[r2SCAN+rVV10] Nb6NiPt in Pm-3, #200: calculated E_gap = 0.00 eV
[PBEsol+SOC] MgFeC2O6 in R-3, #148: calculated E_gap = 0.00 eV
[HISS] Mn2Au4Zn3 in C2/m, #12: calculated E_gap = 0.00 eV
[AM05] HfZrTi2As2 in I4mm, #107: calculated E_gap = 0.00 eV
[PBEsol] K2TlPO4 in Imm2, #44, biaxial ε∥ = +1.5%, (001) plane: calculated E_gap = 3.75 eV
[DD-PBE0] PbTaNbV2O11 in R3m, +2% biaxial strain in the (0001) plane: calculated E_gap = 4.12 eV
[TASK] WMoAs2Br2 in P3m1, #156, ε_biax = +2% in the (0001) plane, all other strains zero: calculated E_gap = 0.75 eV
[GW (G0W0@HSE06)] CsAlS2 in C2/c, #15, under uniaxial strain of -1.5% in the [010] direction: calculated E_gap = 5.69 eV